amorphous Ga-Zn-O with Ga:Zn = 5:1, O atom (bonded to 2 Ga and 1 Zn; 2.85 Å from the defect) at an O vacancy (charge +2; the missing O was bonded to 3 Ga; nearest metals Ga at 2.1 Å, Ga at 2.6 Å, Ga at 2.7 Å, Ga at 2.9 Å and Ga at 3.8 Å)
functional: HSE06 on r²SCAN geometries
remark: such values missed their lab check; a learned potential made the glass; includes a lasting rearrangement of the glass
¹⁷O quadrupolar coupling constant C_Q: -6.12 MHz

amorphous In-Ga-O with In:Ga = 1:2, O atom (bonded to 1 In and 2 Ga; 3.01 Å from the defect) at an O vacancy holding two H (charge +2; as one H on metal and a hydroxyl; the missing O was bonded to 2 In and 1 Ga; nearest metals Ga at 1.9 Å, In at 2.7 Å, Ga at 3.0 Å, Ga at 3.2 Å and In at 3.4 Å)
functional: r2SCAN
remark: such values missed their lab check; a learned potential made the glass
¹⁷O quadrupolar coupling constant C_Q: 5.01 MHz
ηQ: 0.78